Crystal	System	Functional	Remark	E<sub>em</sub>^vert (e⁻ capture, initial q = +1) [eV]	Vertical optical transition energy for electron ionization at q = 0 [eV]
m-HfO<sub>2</sub>	Bi at the Hf position, μ<sub>tot</sub>(q = +1) = 0 μB, μ<sub>tot</sub>(q = 0) = 1 μB	DD-r2SCAN	one charge is never the lowest (negative U); such values missed their lab check	2.80	5.12